DFT results

When LaSnO (P4/nmm) is calculated with DFT (PBEsol), the electronic density of states near the Fermi level (within about 0.4 eV) is 0.267 states/eV per atom. We ran r2SCAN meta-GGA on the (010) surface of NbW (Cmmm) (4.5 Å film) and found that its electronic density of states near the Fermi level (within about 0.2 eV) is 1.154 states/eV per atom. When a 2D sheet of HfS2 (R-3m) (2-layer) is calculated with r2SCAN+rVV10, the electron effective mass is 0.44 m0. When a 2D sheet of InGaS2Se (Cmc2_1) (3-layer) is calculated with r2SCAN+D3(BJ)-ATM, the ionisation energy is 6.68 eV. When Ba2AgIn2 (C2/m) is calculated with DFT (PBEsol), the ΘD (elastic) is 165.7 K. We ran HSE06 hybrid DFT on Ge-site As (site 5 of 8) in ordered Sn0.1875Si0.3125Ge0.5 (R3m) (on 1 of 24 sublattice sites) and found that its energy of substitution is 0.70 eV. We ran HISS on neutral H in an interstitial position in LiLa2RuO6 (P2_1/c) (40 atoms/cell) (remark: not the ground state) and found that its calculated HOMO-LUMO energy gap ΔEHL is 1.998 eV, its total magnetization of the cell is 11 μB and its largest single-site spin moment (m_max) is 1.940 μB. When a neutral Al vacancy defect (next to 8 Ag and 4 Al) in Ag6Al5 (Cm) (33 atoms/cell) is calculated with HSE06 hybrid DFT, the electronic density of states near the Fermi level (within about 0.4 eV) is 0.267 states/eV per atom. When N-site S (site 1 of 2) in Zr4AlN3 (P6_3/mmc) (on 1 of 18 sublattice sites) is calculated with r2SCAN meta-GGA, the energy of substitution is 2.16 eV. We ran rev-vdW-DF2 on Hf2Sn2PtSe10 (Cm) (remark: doubtful: it includes the strain energy of another functional's geometry) and found that its E_f is -0.72 eV per atom. We ran MS-PBEl on Pt-site Cu (4-fold site) in Y2Pt3ZnGa4 (C222) (on 1 of 9 sublattice sites) (remark: doubtful: it includes the strain energy of another functional's geometry) and found that its energy of substitution is 1.34 eV. When a neutral Ni vacancy (next to 2 Ir, 2 Ni and 6 Si) in Ir3Ni5Si8 (Cm) (32-atom cell, from the pure elements) is calculated with DFT (PBEsol), the ΔEf is 2.31 eV. When the (010) surface of InAl3P2As2 (Cm) (6.0 Å film) is calculated with DFT (PBEsol), the ionisation energy is 5.44 eV. We ran DFT (PBEsol) on AgZn2GaS4 (I-42m) and found that its second-order elastic constant C13 is 64.45 GPa, its second-order elastic constant C33 is 97.13 GPa, its second-order elastic constant C44 is 38.63 GPa, its isotropic Poisson ratio (VRH) is 0.334, its polycrystalline P-wave velocity is 5.025 km s⁻¹ and its transverse elastic wave velocity in the polycrystal is 2.507 km s⁻¹. We ran r2SCAN+rVV10 on HfRe2S3Se2Te (Cm) and found that its electron effective mass is 1.21 m0. When Sn substituting for As (site 2 of 2) in Al2PAs (C222) (1 in 18) is calculated with HSE06 hybrid DFT (remark: doubtful), the calculated widest DOS gap near the Fermi level EF is 0.881 eV, the total magnetization of the cell is 1 μB and the largest single-site spin moment (m_max) is 0.246 μB. When Ba2PtSi (R3m) is calculated with HSE06 hybrid DFT, the calculated electronic band gap is 0.00 eV. When a neutral Ga vacancy defect in BaIr2GaSn (P4/nmm) (30-site supercell, all Δμ = 0 relative to the elemental phases) is calculated with HSE06 hybrid DFT (remark: doubtful: it includes the strain energy of another functional's geometry), the ΔEf is 2.49 eV. When the (100) facet of YScCu (P4/nmm) (thickness t = 11.1 Å) is calculated with r2SCAN meta-GGA, the work function φ is 2.88 eV. When a neutral C interstitial in GdPd2O4 (I41/a) (28-atom cell) is calculated with BEEF-vdW, the electronic density of states near the Fermi level (within about 0.4 eV) is 0.276 states/eV per atom, the spin polarisation in the vicinity of the Fermi level is 3.32 %, the total magnetization of the cell is 27.88 μB and the largest single-site spin moment (m_max) is 6.752 μB. When LiCuAg2Cl4 (I-42m) is calculated with rSCAN, the optical transition energy (median) is 8.561 eV. We ran mBEEF on Na4Li4HfSnO8 (P-1) (remark: doubtful: it includes the strain energy of another functional's geometry) and found that its E_f is -2.29 eV per atom. When the (10-10) facet of Mg3Y3AuCu2 (P-62m) (thickness t = 19.2 Å) is calculated with HSE06 hybrid DFT, the electronic density of states near the Fermi level (within about 0.2 eV) is 0.711 states/eV per atom. We ran TM on substitutional Si in face-centered cubic Pt (on 1 of 27 sublattice sites) and found that its electronic density of states near the Fermi level (within about 0.4 eV) is 1.327 states/eV per atom.